- a free-standing (010) film of 6 cation layers cut from polar orthorhombic (Pca21) Hf0.5Zr0.5O2, polar axis c, Hf and Zr in alternate planes, with 2 × (O replaced by NH) on each face per 27 Å² cell: r2SCAN+rVV10 (remark: not checked against measurements) change from the bulk in the spacing between cation layers 3 and 4 (counted from the surface, mean of both faces) -0.7 %